Calculated properties

r2SCAN on HSE06 geometries predicts that Mo replacing In in cubic indium(III) oxide (charge +1, spin 1, on the In site with 6 O at a mean 2.19 Å, about C2 symmetry, nucleus: In with 6 O at 2.13 to 2.26 Å, 3.38 Å from the atom with the most spin, mean of 2 alike) has a quadrupole coupling eQVzz/h of ¹¹⁵In of 109 MHz and a net spin on the atom (in its Voronoi cell) of 0.011 electrons.